crystal  space group  system  functional  remark  E_f [eV]
LaYRu₄  F4̄3m  neutral ruthenium on the yttrium site, 24-atom cell, from the pure elements  r2SCAN meta-GGA  -  3.58
BaAg2Sn3  P6/mmm  neutral Ba vacancy, 36-atom cell, from the pure elements  r²SCAN+SOC  doubtful  2.74